Formula  Symmetry  System  Method  Remark  Density of states within about 0.2 eV of the Fermi level [states/eV per atom]
tetragonal Ca3 Cu1 N2 O1  P4/mmm  (110) slab, 7.4 Å slab  DFT-r2SCAN  -  0.610
cubic Nb1 Rh1 Ta1 Ti1  F-43m  (110) slab, 6.7 Å slab  GAM  doubtful  1.302
tetragonal Ga1 Sc2 Sn3  I4_1/amd  (001) slab, 7.5 Å slab  r²SCAN+D3(BJ)  -  0.693
IrPd2Zn5  I4/mmm  (100) surface, 3.9 Å film  BLYP  doubtful  0.409